With DFT-r2SCAN, we obtain for a (110)-oriented Au4Ti surface (space group I4/m) (4.5 Å thick layer) a calculated electronic band gap of 0.00 eV. With DFT-PBE, we obtain for a (010)-oriented Ag2Al2Cu surface (space group Immm) (5.9 Å thick layer) a mean NN distance of 2.652 Å, a vertical distance between the film's topmost and bottommost nuclei of 4.027 Å and a minimum atomic pair distance r_min of 2.596 Å. With DFT-PBE, we obtain for hcp Li (space group P63/mmc) an a-axis lattice constant of 3.049 Å, a c-axis length of 4.996 Å, a calculated density of 0.573 g/cc, a mean NN distance of 3.049 Å and an average distance between Li and its 12 nearest neighbours of 3.053 Å. In the lab, it shows a = 3.09 Å (hcp) and a density of 0.544 g/cm³ (hcp, 78 K, X-ray diffraction). With PW91, we obtain for a (11-20)-oriented C2SiTi surface (space group P3m1) (9.7 Å thick layer) an electron affinity of 3.33 eV. Calculations on a (110)-oriented niobium(IV) carbide surface (space group F-43m) (8.6 Å thick layer) with DFT (LDA) yield an E_vac − EF of 4.03 eV. When NbC (Fm-3m) is measured, the work function is 4.02 eV (298 K). Calculations on a neutral vacancy on the phosphorus sublattice (V_P) in As2Ga4PSb (space group P3m1) (supercell size: 32 atoms) with DFT-PBE yield a DOS within ~0.4 eV of EF of 0.113 states/eV per atom. Calculations on Zn2SSe (space group P3m1) with RPBE yield a calculated minimum direct band gap of 1.559 eV. Calculations on a (11-20)-oriented CGeSiSn surface (space group P3m1) (3.7 Å thick layer) with DFT-PBE yield an IP of 4.85 eV. Calculations on a (11-20)-oriented AsIMg2 surface (space group R3m) (8.9 Å thick layer) with PW91 yield an IP of 5.13 eV. Calculations on a (100) film of Cu2Sb (about 8 Å thick) with DFT-r2SCAN yield a DOS within ~0.2 eV of EF of 0.365 states/eV per atom. Calculations on a (001)-oriented Cu2Rh surface (space group I4/mmm) (5.5 Å thick layer) with PET-MAD-S 1.6 (machine-learned potential) yield a specific surface energy of 1.82 J/m2. Calculations on W2Se3S (space group Cm) with PET-OMat-S+D3(BJ) (machine-learned potential) yield a volume of 19.4 Å³/atom. With DFT-PBEsol, we obtain for a (001)-oriented rock-salt magnesium selenide surface (space group Fm-3m) (8.2 Å thick layer) a specific surface energy of 0.43 J/m2. Calculations on a neutral vacancy on the cadmium sublattice (V_Cd) (next to 1 S and 3 Se) in Cd2HgS2Se (space group P3m1) (supercell size: 24 atoms) with DFT-PBE (remark: doubtful: the moment doesn't fit the electron count, so bands are partly filled on this k-mesh) yield a calculated max. energy gap near EF of 0.344 eV and a calculated energy separation between the highest filled and lowest empty states of 0.000 eV. Calculations on Co5Ni (space group P2/m) with DFT-PBEsol yield a net magnetization of 1.46 μB per atom. With DFT (LDA), we obtain for AgCu3O2 (space group R-3m) (remark: doubtful: it includes the strain energy of another functional's geometry) a formation energy from the elements of -0.38 eV per atom.